Simulation summary

[r2SCAN+U] glaserite-type Na3FeP2O8: field gradient Vzz (Fe) = -2.57 ×10²¹ V/m², field gradient's asymmetry (Fe) = 0.87, field gradient Vzz (P) = -2.25 ×10²¹ V/m², field gradient's asymmetry (P) = 0.17
[r2SCAN] Cu3Zn4Al [C2/m]: field gradient Vzz (Al) = 0.32 ×10²¹ V/m², field gradient's asymmetry (Al) = 0.21, quadrupole coupling size (Al) = 1.15 MHz, highest NQR line (Al) = 0.341 MHz
[r2SCAN+rVV10] MgInBr3 [Pnma]: field gradient Vzz (Mg) = 0.29 ×10²¹ V/m², field gradient's asymmetry (Mg) = 0.87, quadrupole coupling size (Mg) = 1.41 MHz, highest NQR line (Mg) = 0.381 MHz, field gradient Vzz (In) = -2.86 ×10²¹ V/m², field gradient's asymmetry (In) = 0.42
[r2SCAN] triclinic Mo4UNa6O18 [P-1, no. 2]: field gradient Vzz (U) = 90.7 ×10²¹ V/m², field gradient's asymmetry (U) = 0.11
[r2SCAN] orthorhombic RhPd2Te2 [Ibam, no. 72]: field gradient Vzz (Te) = 9.42 ×10²¹ V/m², field gradient's asymmetry (Te) = 0.50
[r2SCAN+rVV10] C15H13ClN2OS [P-1]: field gradient Vzz (O) = 16.2 ×10²¹ V/m², field gradient's asymmetry (O) = 0.41, quadrupole coupling size (O) = 10.0 MHz, highest NQR line (O) = 2.91 MHz, field gradient Vzz (S) = 20.0 ×10²¹ V/m², field gradient's asymmetry (S) = 0.67
[r2SCAN] orthorhombic MnNb2Hf [Immm, no. 71]: field gradient Vzz (Hf) = -7.51 ×10²¹ V/m², field gradient's asymmetry (Hf) = 0.90, quadrupole coupling size (Hf) = 612 MHz, highest NQR line (Hf) = 120 MHz, field gradient Vzz (Nb) = 3.35 ×10²¹ V/m², field gradient's asymmetry (Nb) = 0.68
[r2SCAN] cubic Rh3ZrB [Pm-3m, no. 221]: field gradient Vzz (Zr) = 0.00 ×10²¹ V/m², field gradient Vzz (Rh) = -3.69 ×10²¹ V/m², field gradient's asymmetry (Rh) = 0.00, field gradient Vzz (B) = 0.00 ×10²¹ V/m²
[r2SCAN+rVV10] monoclinic TlRbGeS3 [C2/m, no. 12]: field gradient Vzz (Rb) = 3.09 ×10²¹ V/m², field gradient's asymmetry (Rb) = 0.18, quadrupole coupling size (Rb) = 9.98 MHz, highest NQR line (Rb) = 5.02 MHz, field gradient Vzz (Tl) = -11.6 ×10²¹ V/m², field gradient's asymmetry (Tl) = 0.23
[r2SCAN] Sr2Zn4InAl3 [P-4m2]: field gradient Vzz (Sr) = 2.30 ×10²¹ V/m², field gradient's asymmetry (Sr) = 0.14, quadrupole coupling size (Sr) = 16.9 MHz, highest NQR line (Sr) = 2.82 MHz, field gradient Vzz (In) = -5.87 ×10²¹ V/m², field gradient's asymmetry (In) = 0.00
[r2SCAN] monoclinic Ac2N2Te [C2/c, no. 15]: field gradient Vzz (Te) = 8.85 ×10²¹ V/m², field gradient's asymmetry (Te) = 0.81
[r2SCAN] zirconium tin carbide MAX phase: field gradient Vzz (Zr) = 3.60 ×10²¹ V/m², field gradient's asymmetry (Zr) = 0.00, quadrupole coupling size (Zr) = 15.3 MHz, highest NQR line (Zr) = 4.59 MHz, field gradient Vzz (Sn) = -31.2 ×10²¹ V/m², field gradient's asymmetry (Sn) = 0.00